{"formula": "glassy silicon oxynitride (N/(N+O) = 0.21)", "xc": "r2SCAN+rVV10", "remark": "a learned potential made the glass; this method failed its lab check; its conductivities tend to be low", "vibrational thermal conductivity at 100 K in the Allen–Feldman model [W/m-K]": 0.418, "vibrational thermal conductivity at 150 K in the Allen–Feldman model [W/m-K]": 0.605, "vibrational thermal conductivity at 200 K in the Allen–Feldman model [W/m-K]": 0.740, "vibrational thermal conductivity at 250 K in the Allen–Feldman model [W/m-K]": 0.840, "vibrational thermal conductivity at 400 K in the Allen–Feldman model [W/m-K]": 1.02, "vibrational thermal conductivity at 500 K in the Allen–Feldman model [W/m-K]": 1.09}